hydroxylated hexagonal La₂O₃(0001) surface with 10.0 OH/nm², reaction O-H* + O-Zr(NEtMe)3* → (O)2Zr(NEtMe)2* + HNEtMe (later ligand exchange; following O-H* + Zr(NEtMe)4 → O-Zr(NEtMe)3* + HNEtMe; the grafted Zr is bonded to one O and one OH of the surface), lateral cell area of 1.20 nm² | r²SCAN+rVV10 | length of the new Zr-O bond in the product: 1.95 Å